The germanium–zirconium complex (Ge_Si–Zr_Si) in quartz (silicon dioxide) (P3221) (net spin moment: 0 μB for charge 0, 1 μB for charge -1) was studied in HSE06 + one-dimensional multiphonon theory (remark: the same atoms are lower as another defect; the pair isn't bound at some charges; one vibration describes it poorly; from an extrapolated curve; such values missed their lab check badly, and real capture can be far faster), where its direct multiphonon capture cross-section at 300 K (electron capture at charge 0) equals 1.4e-20 cm², its direct multiphonon capture cross-section at 450 K (electron capture at charge 0) equals 1.5e-18 cm², its direct multiphonon capture coefficient at 300 K (electron capture at charge 0) equals 2.3e-13 cm³/s and its activation energy of the capture cross-section near 300 K (electron capture at charge 0) equals 0.35 eV.
An O atom (bonded to 3 In and 1 Zn at 2.05 to 2.27 Å) in In-Zn-O in the amorphous phase (In:Zn at. ratio 2:1) (undefected host, quenched structure no. 4) was studied in HSE06 on r2SCAN geometries (remark: such values missed their lab check; a learned potential made the glass), where its quadrupole coupling C_Q of ¹⁷O equals 3.89 MHz.
Within r2SCAN on HSE06 geometries, the zirconium–oxygen complex (Zr_In–O_i) in bixbyite indium sesquioxide (Ia-3) (charge 0, spin 1/2, on the In site with 6 O at a mean 2.19 Å, about C1 symmetry, nucleus: In with 6 O at 2.12 to 2.27 Å, 2.59 Å from the atom with the most spin) (remark: this charge is never the stable one) is found to have a net spin on the atom (in its Voronoi cell) of 0.002 electrons.
Within binary-encounter-Bethe (BEB) theory on G0W0 levels//ωB97X-D3(BJ), gaseous CHF=CH (name: 2-fluorovinyl radical) (remark: not checked against measurements) is found to have a total electron-impact ionization cross section at 12 eV of 0.153 Å², a total electron-impact ionization cross section at 15 eV of 0.590 Å², a total electron-impact ionization cross section at 20 eV of 1.51 Å², a total electron-impact ionization cross section at 30 eV of 3.26 Å², a total electron-impact ionization cross section at 50 eV of 4.94 Å² and a total electron-impact ionization cross section at 70 eV of 5.48 Å².
hydrogen loss from adsorbed CH2CCH2 (CH2CCH2* → CH2CCH* + H*) on the Mo/Si-terminated (110) slab of tetragonal MoSi2 was studied in RPBE//rev-vdW-DF2 (remark: not checked against measurements), where its reaction energy (each species adsorbed separately) equals 0.19 eV.
Within ωB97M-V/SMD//B3LYP-D4, the NH3-aided attack of water that breaks the Ge–Ge bond of the Ge cluster model GeH(GeH3)(OH)-GeH3 in the aqueous phase (with 3 extra explicit water molecules and 1 M etchant, via an associative route) (remark: this method missed its lab check; ωB97M-V's barriers for Ge and SiGe are far above those from measured etch rates) is found to have a gas-phase electronic part of the Gibbs energy barrier at 25 °C of 73.5 kJ/mol, a continuum solvation part of the Gibbs energy barrier at 25 °C of -10.8 kJ/mol, a zero-point part of the Gibbs energy barrier at 25 °C of -3.8 kJ/mol, a thermal enthalpy part of the Gibbs energy barrier at 25 °C of -2.4 kJ/mol and an entropic (-TΔS) part of the Gibbs energy barrier at 25 °C of 59.4 kJ/mol.
The O atom (of those within 4 Å) whose 1s level changes most at an O vacancy (charge 0) in amorphous InGaZnO4 of low density (5.24 g/cm³) was studied in HSE06 on r2SCAN geometries (remark: such values missed their lab check; a learned potential made the glass; some sites aren't minima in HSE06; some sites include a lasting rearrangement of the glass), where its size of the quadrupole coupling C_Q of ¹⁷O (mean over the 8 sites where it's bonded to 1 In, 1 Ga and 1 Zn) equals 4.79 MHz.
A C atom (bonded to O and 2 C, and to Pt of the surface) of intact adsorbed acetylacetone (enol) on clean (111) surface of platinum (coverage 0.94 × 10¹⁴ cm⁻²) was studied in r2SCAN ΔSCF on r2SCAN+rVV10 geometries (remark: its lab check passed, but had no case like this), where its core-level C 1s binding energy (from the Fermi level, calibrated to one measured line) equals 285.31 eV.
Within r2SCAN+rVV10, the band of the skeletal bend at N bonded to two C and Hf (mixed with the skeletal bend at Hf bonded to N and six O; the lower in wavenumber of 2 such; one mode per cell) at the reacting site after the step SiMe2(NMe2)2 → SiMe2(NMe2)* + NMe2* on pristine m-HfO2(-111) surface (A_cell = 1.3 nm²) (remark: such values missed their lab check in r2SCAN+rVV10; the product may have lower forms; less sure, as it couples to atoms that were held) is found to have a harmonic wavenumber of 344 cm-1 and a harmonic wavenumber with D in place of H of 306 cm-1.
Within DD-r2SCAN, P on N's site next to interstitial F in wurtzite GaN (P63mc) (net spin 0 μB at charge +1 and 1 μB at charge 0) (remark: one charge is never the lowest (negative U)) is found to have a transition level above valence band (+1/0) of 1.90 eV and a transition level below conduction band (+1/0) of 1.79 eV.
Within r2SCAN meta-GGA, O on P's site next to interstitial H in zinc-blende InP (F-43m) (charge +2, Cs symmetry, local vibrational mode: the 2nd highest of 5, a bend or wag of H across its bond to O) (remark: the structure may be metastable in r2SCAN) is found to have a share of the mode's kinetic energy (on the defect's H) of 0.97, a share of the mode's kinetic energy (on the defect's O) of 0.03 and an angle of the motion from a ⟨110⟩ direction (for the defect's H) of 0 degrees.
Within r2SCAN ΔSCF, F on O's site next to La on Hf's site in HfZrO4 (Pc) (polar orthorhombic phase, Hf and Zr in alternate (001) planes, charge -2, on the O site with 2 Zr at 2.04 to 2.16 Å and 1 Hf at 2.13 Å, atom: F with 2 Zr at 2.17 Å, 1 La at 2.47 Å and 5 O at 2.57 to 2.77 Å, part of the defect) (remark: such values missed their lab check, which had only other elements) is found to have a core-level F 1s binding-energy shift (relative to F on O's site at charge +1) of -0.71 eV, an initial-state part of the F 1s shift (relative to F on O's site at charge +1) of -0.66 eV and a final-state (screening) part of the F 1s shift (relative to F on O's site at charge +1) of -0.05 eV.
Within r2SCAN meta-GGA, C bound to the B vacancy in hafnium diboride (P6/mmm) (C–B coordination number 3, E_f(V_B) included, reference states: diamond and elemental B) (remark: not checked against measurements) is found to have a solution energy (without zero-point energy) of 2.07 eV.
Within r2SCAN+rVV10 on rescaled PBEsol geometries, the Mo impurity on the (110) surface of tungsten (Im-3m) (substitutional Mo on a top-layer W site at the step foot of unreconstructed vicinal (5 4 -1), 11.6 Å wide terraces, one Mo every 8.2 Å along the [1-11] step direction) is found to have a magnetic moment of Mo of 0.0 μB.
A substitutional nickel impurity at the titanium site in rutile (titania) (net spin moment: 1 μB for charge -1, 2 μB for charge -2) was studied in DD-r2SCAN (remark: depends on the cell's size; such values missed their lab check), where its relaxation energy (charge -1, from the geometry of charge -2) equals 0.99 eV, its Huang Rhys factor (charge -1, from the geometry of charge -2) equals 23, its effective phonon energy (charge -1, along the -1/-2 configuration coordinate) equals 36 meV, its relaxation energy (charge -2, from the geometry of charge -1) equals 1.15 eV, its Huang Rhys factor (charge -2, from the geometry of charge -1) equals 27 and its effective phonon energy (charge -2, along the -1/-2 configuration coordinate) equals 37 meV.
An N atom (in C8H24N4Ta; bonded to 2 C and Ta, and to Si of the surface) of reacted Ta(NMe2)5 (split into C6H18N3Ta (on Si) and 2 × C2H6N (on Si)) on bare Si(100), with buckled dimers (p(2×2)) (coverage 0.85 per nm²) was studied in r2SCAN ΔSCF on r2SCAN+rVV10 geometries (remark: not checked against measurements; other products may be lower), where its core-level N 1s binding-energy shift (relative to N bonded to 2 C and Ta in gaseous Ta(NMe2)5, a mean over 5 such atoms) equals 1.22 eV, its initial-state part of the N 1s shift (relative to N bonded to 2 C and Ta in gaseous Ta(NMe2)5, a mean over 5 such atoms) equals 2.76 eV and its final-state (screening) part of the N 1s shift (relative to N bonded to 2 C and Ta in gaseous Ta(NMe2)5, a mean over 5 such atoms) equals -1.54 eV.
the decomposition of SiH2Cl2* to SiH2Cl* + Cl* over silicon-terminated NbSi2(10-12) with preadsorbed bromine (6.5 atoms/nm²) (lateral cell area: 1.53 nm²) was studied in r2SCAN+rVV10//rev-vdW-DF2 (remark: not checked against measurements; the surface itself rearranges; an adsorbed state may be short-lived), where its reaction energy (each species adsorbed separately) equals 0.55 eV.
The band of the C-H stretch of CH3 bonded to two Ru (the higher in wavenumber of 2 such; one mode per cell) at the reacting site after the step AlMe3 → AlMe2* + Me* on clean (0001) surface of ruthenium (A_cell = 1.0 nm²) was studied in rev-vdW-DF2 (remark: not checked against measurements; the product may have lower forms), where its infrared intensity (per cell, field normal to the surface) equals 3.1 km/mol.
titanium-doped Hf0.25Zr0.75O2, monoclinic P21/c polymorph, 6.25% cation-site doping (zero stress, one Zr23Hf7Ti2O64 special quasirandom structure (SQS)) was studied in r2SCAN+rVV10 (remark: not checked against measurements), where its Hill bulk modulus equals 172 GPa and its Hill shear modulus equals 93 GPa.
A Ga atom (neighbours O at 1.84, 1.86, 1.94, 2.11 and 2.17 Å; nearest metal Ga at 2.87 Å; 3.05 Å from the defect) at an O vacancy (charge +2; the missing O was bonded to 1 In and 2 Ga; nearest metals In at 2.4 Å, Ga at 2.4 Å, Zn at 2.7 Å, Zn at 2.8 Å and Zn at 3.0 Å) in amorphous In-Ga-Zn oxide (In:Ga:Zn = 1:2:1) was studied in HSE06 on r2SCAN geometries (remark: such values missed their lab check; a learned potential made the glass), where its quadrupole coupling C_Q of ⁷¹Ga equals 18.2 MHz and its field-gradient asymmetry η equals 0.29.
Within PBEsol on HSE06 geometries, a substitutional gold impurity at the silicon site in zinc-blende silicon carbide (3C polytype, charge -1, spin 1, about C3v symmetry, nucleus: Si with 4 C at 1.85 to 1.90 Å, 3.09 Å from the atom with the most spin, mean of 6 alike) (remark: the ground state is unsure; the isotropic part lacks core polarization) is found to have an isotropic ²⁹Si hyperfine coupling a of 3.05 MHz and an axial ²⁹Si hyperfine coupling b (A∥ = a + 2b) of -0.29 MHz.
the short-circuited Ru(0001)/Pca2_1-HfO2(001)/Ru(0001) heterostructure (8 cation planes thick, hcp Ru strained to fit the film, abrupt single-domain model, polarization counted from cubic fluorite, polarized from bottom to top, with one O moved from the film's outermost layer into the electrode at the bottom interface, one per 79 Å², neutral cell) was studied in RPBE on r2SCAN+rVV10 geometries (remark: the same calculation in r2SCAN+rVV10 missed its lab check; the electrode is strained by up to 6.4%; the moved atom left the layer that it was put in), where its energy to move that O into the electrode equals 3.50 eV.
missing O atom with N added, near the boundary of amorphous HfO2 on amorphous InGa3Zn2O8 (at a depth of 0.1 Å in amorphous HfO2 from interface 2) was studied in HSE06 hybrid DFT (remark: one site in one model; shallow levels aren't counted; the passivant doesn't stay bonded at the defect; the defect moves or rebonds away from this site; includes a wider rearrangement of the stack; a more oxidized form may be more stable; its depth differs with its charge), where its stable charge with the Fermi level at the VBM of amorphous InGa3Zn2O8 equals 5 e.
Within rev-vdW-DF2, a single Ir adatom on monolayer 1T-ZrS2 (remark: the same calculation in r2SCAN+rVV10 missed its lab check on metal adatoms) is found to have an adsorption energy from the free atom (negative if bound) of -5.648 eV.